Calculated properties

Within the RPA on a reaction (on r2SCAN's orbitals, with some energies from r2SCAN), K2Mg3H8 [Cmmm] (reaction: emptying_H2) (remark: from its rivals) is found to have a mean ΔE_RPA for complete H₂ loss of 1.14 eV per molecule.
cubic K₂SiH₆ was studied in the RPA on a reaction (on r2SCAN's orbitals, with some energies from r2SCAN) (remark: with the correction of another form of a product), where its mean ΔE_RPA for complete H₂ loss equals 0.63 eV per molecule.
Mg₃KRb₂H₉ [R3̄m, No. 166] was studied in the RPA on a reaction (on r2SCAN's orbitals, with some energies from r2SCAN) (remark: from its rivals), where its mean ΔE_RPA for complete H₂ loss equals 1.18 eV per molecule.
Within the RPA on a reaction (on r2SCAN's orbitals, with some energies from r2SCAN), MnLi₂H₄ [Cmmm, No. 65] (remark: from its rivals) is found to have a mean ΔE_RPA for complete H₂ loss of 0.89 eV per molecule.
AlRb₂H₅ [P4/mmm, No. 123] was studied in the RPA on a reaction (on r2SCAN's orbitals), where its mean ΔE_RPA for complete H₂ loss equals 1.00 eV per molecule.
SrCsH₃ [Pm3̄m, No. 221] was studied in the RPA on a reaction (on r2SCAN's orbitals, with some energies from r2SCAN) (remark: from its rivals), where its mean ΔE_RPA for complete H₂ loss equals 1.71 eV per molecule.
Within the RPA on a reaction (on r2SCAN's orbitals, with some energies from r2SCAN), Li4RuH5 [I4/m] (remark: from its rivals) is found to have a mean ΔE_RPA for complete H₂ loss of 1.53 eV per molecule.
MgCs₂H₄ [I4/mmm, No. 139] was studied in the RPA on a reaction (on r2SCAN's orbitals, with some energies from r2SCAN) (remark: from its rivals), where its mean ΔE_RPA for complete H₂ loss equals 1.23 eV per molecule.
Within the RPA on a reaction (on r2SCAN's orbitals, with some energies from r2SCAN), α-LiAlH4 [P21/c] (remark: from its rivals) is found to have a mean ΔE_RPA for complete H₂ loss of 0.55 eV per molecule.
Within the RPA on a reaction (on r2SCAN's orbitals, with some energies from r2SCAN), Mg₂Rb₃H₇ [I4/mmm, No. 139] (remark: from its rivals) is found to have a mean ΔE_RPA for complete H₂ loss of 1.20 eV per molecule.